Computed values

* Sn<sub>2</sub>IF<sub>3</sub> (Cmcm): r²SCAN hole mass along the a-axis 0.55 mₑ, hole effective mass along c 0.83 mₑ, effective hole mass parallel to b 1.4 mₑ
* Ca5Mg4Rh4 (I4/m): r²SCAN electronic density of states at the Fermi level N(E<sub>F</sub>) 0.38 per eV per atom
* AsOF<sub>3</sub> (P1): r2SCAN+rVV10 electron effective mass m<sub>e</sub>* at 2° from a 0.48 mₑ, conduction-band effective mass 7° off the ac-plane normal 0.96 mₑ, electron effective mass m<sub>e</sub>* at 7° from c 1.0 mₑ
* FrMnAs (P4/nmm): r2SCAN+rVV10 volume per atom 29.8 Å3/atom